Simulation summary

crystal	system	theory	remark	H − H(separated reactants) at 298 K [kJ mol⁻¹]
the reactant complex of the gas-phase oxidative addition MoCp(CO)(NO) + HBr → MoHCpBr(CO)(NO)	singlet	ωB97M-V//ωB97X-D3(BJ) (ωB97X-V for some structures)	not checked against measurements	-78.3